Simulation summary

| formula | symmetry | case | theory | result |
|---|---|---|---|---|
| TaVSi | P4/nmm | - | PBEsol+DMFT | largest lasting moment of a d shell in the paramagnet 0.142 μB; largest instantaneous moment of a d shell 1.792 μB; mass enhancement of the quasiparticles 1.121 |
| rock-salt lead monotelluride | Fm-3m | niobium substitutional on lead (Nb_Pb), site fraction 1/16 | PBEsol+DMFT | largest lasting moment of a d shell in the paramagnet 2.903 μB; largest instantaneous moment of a d shell 3.115 μB |